1. underdense amorphous InGaZnO<sub>4</sub> of density 4.75 g/cm³, O atom (bonded to 3 In and 1 Ga; 3.91 Å from the defect) at interstitial H (charge -1; as a hydroxyl; nearest metals Ga at 2.4 Å, Zn at 2.6 Å, In at 2.8 Å, Zn at 3.3 Å and Zn at 3.4 Å): HSE06 on r2SCAN geometries (remark: such values missed their lab check; a learned potential made the glass; metals trap two of the electrons, and in HSE06 such forms are almost never as stable as charge +1; includes a lasting rearrangement of the glass) ¹⁷O C_Q -4.24 MHz